Computed values

| compound | symmetry | functional | remark | energy of mixing from Cd5STe4 and Cd5SeTe4 in the R3m structure [meV/atom] |
|---|---|---|---|---|
| ordered CdSe0.1S0.1Te0.8 | Pm | PBE | doubtful: it includes the strain energy of another functional's geometry | -0.383 |